compound & symmetry & functional & remark & result \\
\hline
tetragonal Ga$_4$CN$_2$O & I-42m & DFT-PBEsol & without LO-TO splitting & highest optical phonon frequency at Γ 765 cm⁻¹ \\
orthorhombic ordered Hf$_{0.5}$Ti$_{0.5}$WO$_4$ & Cmmm & DFT-PBEsol & - & D(E) averaged from about 0.4 eV below to about 0.4 eV above E$_F$ 0.411 states/eV per atom; Voigt–Reuss–Hill shear modulus 107.0 GPa; E$_{VRH}$ 282.7 GPa; ν (Hill average) 0.321; aggregate compressional wave velocity V$_P$ 6.763 km s⁻¹; transverse elastic wave velocity in the polycrystal 3.474 km s⁻¹ \\